When the Ru$_{Si}$ defect in 4H-SiC (4H polytype, charge +1, spin 1/2, on the hexagonal site of Si, about C1 symmetry, nucleus: Si with 4 C at 1.87 to 1.90 Å, 3.11 Å from the atom with the most spin) is calculated with r2SCAN on HSE06 geometries (remark: sensitive to the k-mesh; rough, as it's sensitive to the k-mesh; the isotropic part lacks core polarization), the isotropic ²⁹Si hyperfine coupling a is -18.1 MHz and the axial ²⁹Si hyperfine coupling b (A∥ = a + 2b) is -2.56 MHz. When Se on Si's site next to Te on Si's site in diamond cubic Si [Fd-3m] (charge +1, spin 1/2, about C3v symmetry, nucleus: Si with 4 Si at 2.35 to 2.36 Å, 3.68 Å from the atom with the most spin, mean of 6 alike) is calculated with HSE06 (remark: probably depends on the cell's size; sensitive to the k-mesh; the isotropic part lacks core polarization), the isotropic ²⁹Si hyperfine coupling a is -14.6 MHz and the axial ²⁹Si hyperfine coupling b (A∥ = a + 2b) is -0.66 MHz. We ran HSE06 on B on Si's site next to O on N's site in Si2N2O [Cmc21] (charge -1, spin 1/2, about C1 symmetry, nucleus: Si with 1 O at 1.64 Å, 3 N at 1.71 to 1.78 Å and 1 B at 2.27 Å, 2.27 Å from the atom with the most spin) (remark: this charge is never the stable one; the isotropic part lacks core polarization) and found that its isotropic ²⁹Si hyperfine coupling a is -4.59 MHz and its axial ²⁹Si hyperfine coupling b (A∥ = a + 2b) is -11.8 MHz. When Hg on Si's site in beta-Si3N4 [P63/m] (charge +1, spin 3/2, about C1 symmetry, nucleus: Si with 4 N at 1.71 to 1.74 Å, 1.74 Å from the atom with the most spin, the lower in isotropic coupling's size of 2 such) is calculated with r2SCAN on HSE06 geometries (remark: the ground state is unsure; the isotropic part lacks core polarization), the isotropic ²⁹Si hyperfine coupling a is 9.69 MHz and the axial ²⁹Si hyperfine coupling b (A∥ = a + 2b) is -0.12 MHz. We ran r2SCAN on HSE06 geometries on the Cd$_{Si}$ defect in alpha-quartz SiO$_2$ [No. 154] (charge +2, spin 2, about C2 symmetry, nucleus: Si with 4 O at 1.58 to 1.68 Å, 1.68 Å from the atom with the most spin, mean of 4 alike) (remark: a lower, rearranged state exists; the ground state is unsure; the isotropic part lacks core polarization) and found that its isotropic ²⁹Si hyperfine coupling a is 8.56 MHz and its axial ²⁹Si hyperfine coupling b (A∥ = a + 2b) is -0.18 MHz.